DFT results

tetragonal Ir₂NiCuAl₂ intermetallic in No. 99, -3.6% uniaxial strain along [110], other dimensions held
functional: GGA-PBEsol
D(E) averaged from about 0.4 eV below to about 0.4 eV above EF: 0.529 states/eV per atom
strain-induced change in total energy: 22.60 meV atom⁻¹
σ_uniaxial (tensile > 0): -16.02 GPa

orthorhombic La₄GeAsSe₂ in No. 65
functional: GGA-PBEsol
D(E) averaged from about 0.4 eV below to about 0.4 eV above EF: 0.369 states/eV per atom
energy per atom referenced to the P2/m atomic arrangement: -0.180 meV atom⁻¹

Ti2Zr2Se7Te in Pm
functional: vdW-DF2
D(E) averaged from about 0.4 eV below to about 0.4 eV above EF: 0.316 states/eV per atom

Au2Sn3Pb in P-4m2
functional: HSE
remark: doubtful: the k-mesh, or the interpolation on it, may be too coarse
D(E) averaged from about 0.4 eV below to about 0.4 eV above EF: 0.509 states/eV per atom

Ag2SnBiTe4 in Imma, Imma order with 46% unlike pairs
functional: WC
D(E) averaged from about 0.4 eV below to about 0.4 eV above EF: 0.323 states/eV per atom

tetragonal TaCo₂ intermetallic in No. 141
functional: SOGGA
D(E) averaged from about 0.4 eV below to about 0.4 eV above EF: 0.638 states/eV per atom

cubic PuGa₃ intermetallic in No. 221
functional: LDA (VWN)
D(E) averaged from about 0.4 eV below to about 0.4 eV above EF: 1.110 states/eV per atom
maximum atom-resolved spin moment: 4.864 Bohr magnetons

cubic TaSTe in No. 216, on the lattice of HfSTe
functional: vdW-DF-cx
D(E) averaged from about 0.4 eV below to about 0.4 eV above EF: 0.664 states/eV per atom